Simulation summary

Q: What does RPBE ΔSCF on r2SCAN+rVV10 geometries give for an N atom (bonded to 2 H and C, and to Rh of the surface) of intact adsorbed aniline on clean Rh(111) (adsorption density 1.01 nm⁻²) (remark: not checked against measurements)?
A: The core-level N 1s binding-energy shift (relative to N bonded to 2 H and C in gaseous aniline, after adding the adsorbate-free surface's work function) is 0.03 eV.

Q: What does a collision-limit estimate on PBE0-D3(BJ) with Lindemann falloff give for the gas-phase reaction TiF4 → TiF3 + F (remark: not checked against measurements)?
A: The log10 of the upper-bound first-order rate constant (s⁻¹) at 300 °C under 100 Pa of N2 is -32.3.

Q: What does PBE0-D3(BJ) on r2SCAN+rVV10 geometries give for the reaction Hf-O + H2 → Hf-H + H-O of one molecule with one Hf-O bond in amorphous-phase HfO2 (attack on the Hf of an HfO7 unit at one 1.92 Å bond chosen for a low saddle point, leaving O shared by 2 Hf with a bridging angle of 113°) (remark: the same calculation in r2SCAN+rVV10 missed its lab check on reaction energies; a learned potential made the glass; other bonds change too; the search is unsure in glasses with a metal; the attacked bond doesn't fully break)?
A: The energy change on reaction, starting from the free gas and the gas-free glass (negative when favoured) is 0.11 eV.

Task: estimate the DFT-r2SCAN result for a Zn atom (bonded to 4 O; 3.53 Å from the defect) at an O vacancy (charge 0; the missing O was bonded to 2 In, 1 Ga and 1 Zn; nearest metals Zn at 1.4 Å, In at 2.3 Å, In at 2.4 Å, Ga at 2.4 Å and Zn at 3.5 Å) in amorphous In-Ga-Zn-O (In:Ga:Zn = 2:1:1) (remark: such values missed their lab check; a learned potential made the glass; it may ionize in a larger cell).
Answer: nuclear quadrupole coupling constant C_Q of ⁶⁷Zn 20.8 MHz and EFG asymmetry parameter η 0.25

Task: estimate the TASK on r2SCAN geometries result for GaAs:Zn (F-43m, [Zn] = 1.4×10²¹ cm⁻³, 6.25% of the Ga sublattice) (neutral dopants arranged periodically, fixed undoped r2SCAN cell, without spin-orbit interaction) (remark: not checked against measurements).
Answer: rms hole–impurity matrix element times supercell volume at momentum transfer 0.78 Å⁻¹, 0.29 eV from the band edge 66 eV Å³

Task: estimate the r2SCAN ΔSCF on r2SCAN+rVV10 geometries result for an N atom (in C2H6N; bonded to 2 C, and to Si of the surface; N-C 1.46 Å, N-surface Si 1.71 Å) of reacted Sn(NMe2)4 (split into C4H12Cl2N2Sn (with Cl2 from the slab, with no bond to the surface) and 2 × C2H6N (on Si)) on dimerized Si(100) (2×1) with a monolayer of Cl, one on each dimer atom (adsorption density 0.85 nm⁻²) (remark: not checked against measurements; other products may be lower).
Answer: ΔBE(N 1s) relative to N bound to 2 C and Sn in TDMASn vapor -0.04 eV, N 1s core-level shift in the initial-state approximation, referenced to N bonded to 2 C and Sn in gaseous tetrakis(dimethylamino)tin 1.49 eV and final-state (screening) part of the N 1s shift (relative to N bonded to 2 C and Sn in gaseous Sn(NMe2)4) -1.53 eV

Q: What does r2SCAN + Landauer transport give for interstitial O at the asymmetric 64° grain boundary (8 -9 1 12)/(3 2 -5 -18) in hcp Ru (site ranked 134 of 159 from the most stable by a learned potential, 0.8 solute atoms per nm²) (remark: this method missed its lab check on pure metals' clean boundaries)?
A: The ΔRA relative to the clean boundary is 0.068 fΩ m², the areal resistance is 0.760 fΩ m², the mean electron reflection probability for incidence from the (8 -9 1 12) grain is 55.9 %, the mean electron reflection probability for incidence from the (3 2 -5 -18) grain is 57.6 % and the area-normalised Landauer conductance, G/A is 0.7467 ×10¹⁵ S/m².

Task: estimate the rev-vdW-DF2 result for a single Hf-for-Mo substitution 4.1 Å under the terminating Si plane of Mo3Si(110).
Answer: height h of Hf above the top atoms of the bare surface -4.06 Å, off-site relaxation distance of hafnium 0.04 Å, distance from the hafnium atom to its nearest molybdenum neighbor 2.50 Å, distance from the hafnium atom to its nearest silicon neighbor 2.76 Å, atoms-in-molecules (AIM) charge of hafnium 1.07 e and greatest distance moved by a host atom 0.08 Å

Q: What does a collision-limit estimate on CCSD(T)//PBE0-D3(BJ) give for the gas-phase reaction LaCl2(NiPr2) → LaCl2 + NiPr2 (remark: not checked against measurements)?
A: The upper limit of log10 k∞ (k∞ in s⁻¹) at 200 °C is -21.9, the upper limit of log10 k∞ (k∞ in s⁻¹) at 300 °C is -14.6 and the upper limit of log10 k∞ (k∞ in s⁻¹) at 400 °C is -9.5.

Q: What does r2SCAN+rVV10 give for t-ZrO2 (space group P42/nmc) co-doped with 6.25% La and 6.25% Ga on cation sites plus 3.12% compensating V_O per O site (stress-free, Zr28La2Ga2O62 SQS supercell, one configuration) (remark: the tetragonal cell is distorted, and is tetragonal only on average)?
A: The calculated density is 6.028 g/cm3 and the effective polar-mode frequency is 258 cm-1.

Q: What does r2SCAN+rVV10 give for WOF4 adsorbed on α-cristobalite SiO2(101) with 4.9 single silanols per nm² (coverage 0.61 per nm², intact) (remark: this method missed its lab check)?
A: The adsorption energy E_ads (negative = exothermic) is -1.10 eV.

Q: What does r2SCAN+rVV10 give for an m-ZrO2 (-101) slab in vacuum (P21/c, 8 cation layers) (each surface carrying 1 added HCl per 35 Å²) (remark: the same calculation in HSE06 missed its lab check; sensitive to the arrangement of H; the k-mesh can miss a band edge)?
A: The average bulk-referenced IP of the two surfaces is 8.15 eV.